DFT results

formula & space group & system & theory & remark & result \\
\hline
Ta4Ru & I4/m & (100) surface, 7.2 Å film & DFT-PBEsol & - & average DOS within approximately ±0.2 eV of the Fermi level 0.835 states/eV per atom \\
Ni2InGa2 & - & (10-10) film, about 11 Å thick (on the ordered crystal's own axes), with Al for the outermost Ga & DFT-HSE06 & - & average DOS within approximately ±0.2 eV of the Fermi level 0.354 states/eV per atom \\
ZrGe & Pnma & (110) surface, 3.4 Å film & BEEF-vdW & - & average DOS within approximately ±0.2 eV of the Fermi level 0.890 states/eV per atom \\
(110)-oriented ordered Ta₂W₀.₅Mo₂.₅ surface & P4/mmm & 9.0 Å thick film & DFT-PBEsol & doubtful & average DOS within approximately ±0.2 eV of the Fermi level 0.716 states/eV per atom \\
ZrRh₅Al₄ & - & (101) film, around 9 Å in thickness, indices relative to the ordered structure's axes, outermost Al exchanged for Ga & DFT-r2SCAN & - & average DOS within approximately ±0.2 eV of the Fermi level 0.405 states/eV per atom \\
(110)-oriented NaCl-type TmAs surface & - & 6.1 Å thick film & DFT (LDA) & doubtful & average DOS within approximately ±0.2 eV of the Fermi level 8.109 states/eV per atom \\
(110)-oriented Au₂CuSn₄ surface & C2/m & 11.6 Å thick film & DFT-r2SCAN & - & average DOS within approximately ±0.2 eV of the Fermi level 0.404 states/eV per atom \\
ZrAuGa & P63mc & (11-20) surface, 6.5 Å film & DFT-r2SCAN & - & average DOS within approximately ±0.2 eV of the Fermi level 0.897 states/eV per atom \\
MoSiC₂ & R3m & - & DFT (LDA) & - & average DOS within approximately ±0.2 eV of the Fermi level 0.394 states/eV per atom; average electron speed at the Fermi level 3.054 10⁵ m/s \\
(112̄0)-oriented RuAgCu₂ surface & P3m1 & 5.3 Å thick film & DFT-PBEsol & - & average DOS within approximately ±0.2 eV of the Fermi level 0.770 states/eV per atom; largest on-site spin moment 0.000 μB \\
Zr5RuCo4 & P4/mmm & - & DFT-PBEsol & - & average DOS within approximately ±0.2 eV of the Fermi level 0.998 states/eV per atom; largest on-site spin moment 0.000 μB \\
MgSc3In2 & - & (110) film, about 8 Å thick, with Ga for the outermost In & HSEsol & - & average DOS within approximately ±0.2 eV of the Fermi level 0.806 states/eV per atom \\
(112̄0)-oriented Mg₂B surface & P3̄m1 & 6.3 Å thick film & DFT-PBEsol & - & average DOS within approximately ±0.2 eV of the Fermi level 0.394 states/eV per atom \\
LuPb₂ & I4/mmm & - & MS0 & - & average DOS within approximately ±0.2 eV of the Fermi level 0.845 states/eV per atom; average electron speed at the Fermi level 6.662 10⁵ m/s \\
(110)-oriented Zr₄FeCu₃ surface & P4/mmm & 11.3 Å thick film & DFT-r2SCAN & - & average DOS within approximately ±0.2 eV of the Fermi level 0.768 states/eV per atom; spin polarization near the Fermi level -11.45 %; largest on-site spin moment 2.079 μB \\
(110)-oriented NbPt₂ surface & Immm & 11.4 Å thick film & WC & - & average DOS within approximately ±0.2 eV of the Fermi level 0.694 states/eV per atom \\
(100)-oriented LaPdGaAl₂ surface & Imm2 & 8.6 Å thick film & optB88-vdW & - & average DOS within approximately ±0.2 eV of the Fermi level 0.675 states/eV per atom \\
CaCoSb₂ & - & (101) film, around 8 Å in thickness, indices relative to the ordered structure's axes, outermost Sb exchanged for P & DFT (LDA) & - & average DOS within approximately ±0.2 eV of the Fermi level 0.564 states/eV per atom \\
(110)-oriented CaScHf₂N₄ surface & Imma & 11.4 Å thick film & DFT-HSE06 & - & average DOS within approximately ±0.2 eV of the Fermi level 0.102 states/eV per atom \\
Zn3In & Cmcm & (010) surface, 12.6 Å film & DFT-PBEsol & - & average DOS within approximately ±0.2 eV of the Fermi level 0.320 states/eV per atom \\
(110)-oriented ScTiCo₂ surface & P4/mmm & 4.2 Å thick film & DFT (LDA) & - & average DOS within approximately ±0.2 eV of the Fermi level 1.069 states/eV per atom; largest on-site spin moment 0.000 μB \\
SrMg5In2 & Immm & - & optB86b-vdW & - & average DOS within approximately ±0.2 eV of the Fermi level 0.406 states/eV per atom \\
(100)-oriented W₅Mo₄ surface & C2/m & 14.1 Å thick film & DFT-HSE06 & - & average DOS within approximately ±0.2 eV of the Fermi level 0.666 states/eV per atom \\
VMo₃Ga₂C₂ & P3m1 & - & DFT-HSE06 & - & average DOS within approximately ±0.2 eV of the Fermi level 0.504 states/eV per atom \\
(112̄0)-oriented Ti₂CSb surface & R3̄m & 6.4 Å thick film & DFT-PBEsol & - & average DOS within approximately ±0.2 eV of the Fermi level 0.672 states/eV per atom \\
(101)-oriented NiAuSn₄ surface & P4/mmm & 7.4 Å thick film & DFT-PBEsol & - & average DOS within approximately ±0.2 eV of the Fermi level 0.416 states/eV per atom \\
Sc3Cu2 & P4/mmm & (101) surface, 12.6 Å film & BEEF-vdW & - & average DOS within approximately ±0.2 eV of the Fermi level 1.159 states/eV per atom \\
(010)-oriented TiMo surface & Pmmn & 14.1 Å thick film & WC & - & average DOS within approximately ±0.2 eV of the Fermi level 1.173 states/eV per atom \\
Ru3PtAl4 & R-3m & - & mBEEF & - & average DOS within approximately ±0.2 eV of the Fermi level 0.273 states/eV per atom \\
LaAuGaAl₂ & Imm2 & - & r²SCAN+SOC & - & average DOS within approximately ±0.2 eV of the Fermi level 0.247 states/eV per atom \\
(001)-oriented Pd₆NiIn₅ surface & Immm & 12.9 Å thick film & DFT (LDA) & - & average DOS within approximately ±0.2 eV of the Fermi level 0.480 states/eV per atom \\
(110)-oriented Cr₅Ir surface & P4/mmm & 6.0 Å thick film & DFT-PBEsol & doubtful & average DOS within approximately ±0.2 eV of the Fermi level 1.207 states/eV per atom; spin polarization near the Fermi level 17.64 %; largest on-site spin moment 1.568 μB \\